Calculated properties

sphalerite (ZnS), sulfur antisite on the zinc site, charge 0, atom: S with 3 S at 2.23 to 2.57 Å, part of the defect; HSE06 ΔSCF on r2SCAN geometries (remark: such values missed their lab check, which had only other elements); core-level S 2p binding-energy shift (relative to the perfect crystal) 1.42 eV